Simulation summary

Compound & System & Theory & Remark & Onset of the O K-edge absorption (where the cross-section reaches 0.25 Mb) [eV] & Centroid of the O K-edge absorption (over 528 to 548 eV) [eV] & Peak energy of the O K-edge absorption (1st of 3 peaks) [eV] & Peak energy of the O K-edge absorption (2nd of 3 peaks) [eV] & Peak energy of the O K-edge absorption (3rd of 3 peaks) [eV] \\
\hline
amorphous InGaZnO4 of low density (5.53 g/cm³) & O atom (neighbours Ga at 1.83 Å (which has 5 O), Zn at 1.90 Å (4 O), Zn at 1.91 Å (4 O)), defect-free, quenched sample 7, 1 eV broadening, energy scale calibrated to ZnO's measured peak & r²SCAN with a full core hole & such values missed their lab check; a learned potential made the glass & 532.14 & 538.83 & 534.4 & 536.5 & 541.4 \\